DFT results

1. BaBrI (space group P3m1): rev-vdW-DF2 bulk elastic modulus 12 GPa
2. BiLuO3 (space group P3m1): MACE-MPA-0 (machine-learned potential) bulk elastic modulus 144 GPa
3. Ta2VSi6 (space group C222): PET-OMAD-S (machine-learned potential) bulk elastic modulus 177 GPa
4. Na2Li2TeSe (space group R3m): PBE bulk elastic modulus 25 GPa
5. fcc Fe (space group Fm-3m): AM05 (remark: not the ground state; doubtful) bulk elastic modulus 322 GPa; vs experiment: bulk modulus = 127 GPa (fcc, zero-pressure value from linear pressure fit, synchrotron X-ray diffraction)
6. Rb3Sr (space group Pm-3m): PBEsol bulk elastic modulus 4 GPa
7. diindium pentatelluride (space group I4/m): PBEsol bulk elastic modulus 20 GPa
8. Al4GeO8 (space group C2/m): MACE-MPA-0 (machine-learned potential) bulk elastic modulus 169 GPa
9. MoSeTe (space group P63mc): PBE+D2 bulk elastic modulus 58 GPa
10. Mg2Zn3S4Se (space group R3m): PBEsol bulk elastic modulus 66 GPa
11. GeVCSn (space group P-4m2): PET-OMat-S (machine-learned potential) bulk elastic modulus 76 GPa
12. SnGe13 (space group Cm): SevenNet-l3i5 (machine-learned potential) bulk elastic modulus 57 GPa